First-principles data

- MnP-type nickel monosilicide: PBEsol density of states within about 0.4 eV of the Fermi energy 0.269 states/eV per atom, polycrystalline shear modulus in the Voigt-Reuss-Hill approximation 85.48 GPa, Young's modulus (Voigt–Reuss–Hill average) 222.3 GPa, Poisson's ratio (Voigt–Reuss–Hill average) 0.300, isotropic aggregate V_P 7.006 km s⁻¹, speed of sound (shear waves, polycrystal) 3.744 km s⁻¹ [experiment: NiSi (Pnma): Young's modulus = 132 GPa (average in polycrystalline thin film)]